First-principles data

Crystal & Space group & System & Theory & Result & measured \\
\hline
Sb6STe8 & - & sheet, +1.6% biaxial strain in its plane & AM05 & energy relative to the unstrained structure 3.872 meV atom⁻¹; average in-plane stress (tensile positive) 1.178 N/m & - \\
MgF2 & Pa-3 & - & HSE06@PBE & computed energy gap 9.00 eV & MgF2 (P42/mnm): band gap = 12.0 eV \\
monoclinic Re₂WTiTe₈ & #6 & P = 1 GPa & DFT (LDA) & density of states within about 0.4 eV of the Fermi energy 0.452 states/eV per atom & - \\
Eu3Pd7C2 & R-3m & - & PBE+U & mean atomic volume 17.6 Å³/atom & - \\
orthorhombic TiSiO₄ & #65 & - & MS2 & computed energy gap 1.48 eV & - \\
rhombohedral Nb₂WMo₂ & #166 & -3% biaxial strain in (0001), no Poisson relaxation & DFT-PBEsol & density of states within about 0.2 eV of the Fermi energy 0.513 states/eV per atom; mean biaxial stress (tension positive) -19.29 GPa & - \\
rhombohedral AlInO₃ & #161 & in the unit cell of ScInO₃ & DFT-HSE06 & computed minimum direct energy gap 3.101 eV & - \\
ZrS3 & P21/m & - & HSE06@PBE & computed energy gap 2.15 eV & optical gap = 2.2 eV (ZrSe3 type, optical absorption) \\